Calculated properties

crystal & functional & remark & reaction energy (each species adsorbed separately) [eV] \\
\hline
bond scission of adsorbed CF$_2$ that gives CF* and F* on ruthenium (0001) & r2SCAN+rVV10//rev-vdW-DF2 & not checked against measurements & -1.41 \\